First-principles data

- SSeZr, Sb replacing S in a sheet, site fraction 1/12: r2SCAN a-axis length 3.748 Å, thickness between the outermost atoms 3.558 Å, average bond length at the dopant site (3 nearest neighbors) 2.929 Å, change in the in-plane area per atom -0.095 %
- Ga4TeSe3 (P3m1), Sn substituting for Ga (site 2 of 4), 1 in 16: PBE+D3(BJ) a-axis length 3.887 Å, unit cell dimension c 16.11 Å, average bond length at the dopant site (4 nearest neighbors) 2.695 Å, change in cell volume per atom 1.665 %
- ordered InAs₀.₅Sb₀.₅ (P3m1, trigonal), Zn replacing In (next to 3 As and 1 Sb), doped with 25% zinc: PBEsol a-axis length 4.263 Å, unit cell dimension c 7.418 Å, average bond length at the dopant site (4 nearest neighbors) 2.565 Å, change in cell volume per atom -7.037 %
- indium aluminum nitride InAl₂N₃ (P3m1, trigonal), Ge replacing Al (site 1 of 4), site fraction 1/12: PBEsol a-axis length 3.239 Å, unit cell dimension c 15.97 Å, average bond length at the dopant site (4 nearest neighbors) 1.912 Å, change in cell volume per atom 0.231 %
- PtCu₅ intermetallic (Cmmm, orthorhombic): r2SCAN a-axis length 3.692 Å, unit-cell edge length b 10.79 Å, unit cell dimension c 3.675 Å, theoretical density 11.63 g/cm³, average nearest-neighbor distance ⟨d_NN⟩ 2.544 Å, minimum nearest-neighbour distance 2.516 Å
- ordered Ge₁.₅Si₁.₅N₄ (P-6, hexagonal): r2SCAN a-axis length 7.824 Å, unit cell dimension c 2.991 Å
- ordered MoS₁.₅Se₀.₅ (P-1, triclinic), W replacing Mo (next to 4 S and 2 Se), site fraction 1/8: PBE+D3(BJ) a-axis length 3.182 Å, unit-cell edge length b 5.503 Å, unit cell dimension c 12.65 Å, average bond length at the dopant site (6 nearest neighbors) 2.442 Å, change in cell volume per atom 0.119 %
- zincblende BP: LDA a-axis length 4.493 Å, theoretical density 3.059 g/cm³, average nearest-neighbor distance ⟨d_NN⟩ 1.946 Å, average distance from B to its 4 nearest neighbors 1.946 Å; vs experiment: a = 4.537 Å (zinc blende), density = 2.97 g/cm³ (sphalerite, theoretical (X-ray) density)
- ordered AlP₀.₂₅As₀.₇₅ (R3m, rhombohedral), Ge replacing P, site fraction 1/4: r2SCAN a-axis length 3.986 Å, unit cell dimension c 39.23 Å, average bond length at the dopant site (4 nearest neighbors) 2.464 Å, change in cell volume per atom 1.059 %
- AuZnGa intermetallic (P-62m, hexagonal): r2SCAN a-axis length 7.219 Å, unit cell dimension c 3.338 Å, theoretical density 10.98 g/cm³, average nearest-neighbor distance ⟨d_NN⟩ 2.635 Å, minimum nearest-neighbour distance 2.590 Å
- ordered InP₀.₅As₀.₅ (P3m1, trigonal): PBE a-axis length 4.284 Å, unit cell dimension c 7.043 Å
- ordered Cd₀.₅Hg₀.₅Te (Cm, monoclinic): PBEsol a-axis length 15.25 Å, unit-cell edge length b 4.600 Å, unit cell dimension c 13.00 Å
- NbTaSi2 (Pmm2): PBEsol a-axis length 3.235 Å, unit-cell edge length b 3.981 Å, unit cell dimension c 4.855 Å
- ordered Ge₀.₂₅Si₀.₇₅O₂ (C2, monoclinic): PBEsol a-axis length 7.085 Å, unit-cell edge length b 7.075 Å, unit cell dimension c 6.976 Å
- CNTi₂ (I4₁/amd, tetragonal): PBE a-axis length 4.282 Å, unit cell dimension c 8.599 Å
- N₂SiZn (R3m, rhombohedral), C replacing N (next to 1 Si), 12.5% C-doped, at a (0001) biaxial strain of -1.2% (ordered structure's axes): PBEsol a-axis length 3.022 Å, unit cell dimension c 15.75 Å, average nearest-neighbor distance at the doped site 1.736 Å, change in cell volume per atom 1.169 %
- ordered W₀.₅Mo₀.₅S₂ (P-3m1, trigonal): PBE+D3(BJ) a-axis length 3.152 Å, unit cell dimension c 24.24 Å
- ordered CdS₀.₅Te₀.₅ (P-4m2, tetragonal): PBE a-axis length 4.429 Å, unit cell dimension c 6.238 Å
- GaAl7As4Sb4 (Cm): r2SCAN a-axis length 27.47 Å, unit-cell edge length b 4.196 Å, unit cell dimension c 7.258 Å, β angle of the conventional unit cell 95.02 °
- MnAu₄ intermetallic (I4/m, tetragonal): PBEsol a-axis length 6.437 Å, unit cell dimension c 3.947 Å, theoretical density 17.11 g/cm³, average nearest-neighbor distance ⟨d_NN⟩ 2.811 Å, minimum nearest-neighbour distance 2.809 Å; vs experiment: a = 6.45, c = 4.03 Å (D1a), density = 16.7 g/cm³ (ordered tetragonal)
- In2NP (P3m1): PBE a-axis length 3.879 Å, unit cell dimension c 6.442 Å, theoretical density 5.432 g/cm³, average nearest-neighbor distance ⟨d_NN⟩ 2.296 Å, minimum nearest-neighbour distance 2.191 Å
- GeSe₂ (P-3m1, trigonal): PBE+D3(BJ) a-axis length 3.600 Å, unit cell dimension c 5.924 Å, theoretical density 5.757 g/cm³, average nearest-neighbor distance ⟨d_NN⟩ 2.573 Å, average layer-to-layer distance 5.924 Å; vs experiment: GeSe2 (amorphous): density = 4.16 g/cm³ (293 K)
- indium gallium oxide InGaO₃ (R3c, rhombohedral), Zn replacing Ga, doped with 25% zinc: PBEsol a-axis length 5.273 Å, unit cell dimension c 13.91 Å, average bond length at the dopant site (6 nearest neighbors) 2.089 Å, change in cell volume per atom 1.267 %
- rutile TiO2 (P42/mnm), Ta substituting for Ti, under -1% of biaxial strain in the (001) plane, 12.5% Ta: PBEsol a-axis length 4.548 Å, unit cell dimension c 2.988 Å, average bond length at the dopant site (6 nearest neighbors) 1.971 Å, change in cell volume per atom 1.042 %
- AsCaFe₂P (I4mm, tetragonal): PBE a-axis length 3.898 Å, unit cell dimension c 10.23 Å, theoretical density 5.507 g/cm³, average nearest-neighbor distance ⟨d_NN⟩ 2.397 Å, minimum nearest-neighbour distance 2.192 Å
- Al4PAs2Sb (Pm): PBEsol a-axis length 6.657 Å, unit-cell edge length b 4.053 Å, unit cell dimension c 7.029 Å, β angle of the conventional unit cell 90.03 °
- InAlO3 (R32), Pb substituting for Al, 1 in 8: PBE a-axis length 5.311 Å, unit cell dimension c 13.93 Å, average bond length at the dopant site (6 nearest neighbors) 2.312 Å, change in cell volume per atom 3.941 %
- BiSb₃Se₂Te₄ (R3m, rhombohedral), Mg replacing Sb (site 2 of 3), doped with 11.1% magnesium: PBE+D3(BJ) a-axis length 4.189 Å, unit cell dimension c 58.68 Å, average bond length at the dopant site (6 nearest neighbors) 2.904 Å, change in cell volume per atom -1.375 %
- rhombohedral perovskite AlBiO₃, Zn replacing Al, site fraction 1/8: PBEsol a-axis length 5.402 Å, unit cell dimension c 13.31 Å, average bond length at the dopant site (6 nearest neighbors) 2.070 Å, change in cell volume per atom 1.953 %
- indium thallium gallium selenide InTl₂GaSe₄ (P2/m, monoclinic): PBEsol a-axis length 6.813 Å, unit-cell edge length b 3.911 Å, unit cell dimension c 7.488 Å, theoretical density 7.566 g/cm³, average nearest-neighbor distance ⟨d_NN⟩ 2.794 Å, β angle of the conventional unit cell 90.01 °
- CMoNNb (P6₃mc, hexagonal), B replacing C, site fraction 1/8: PBE a-axis length 2.935 Å, unit cell dimension c 11.56 Å, average bond length at the dopant site (6 nearest neighbors) 2.247 Å, change in cell volume per atom 0.660 %
- CNNb₂ (R-3m, rhombohedral): LDA a-axis length 3.113 Å, unit cell dimension c 15.24 Å